Task: estimate the r2SCAN+rVV10 result for KTe3 [C2/m].
Answer: theoretical VBM–CBM gap 0.00 eV

Q: What does HSE06 give for CsAlTe2 [C2/c]?
A: The theoretical VBM–CBM gap is 2.79 eV.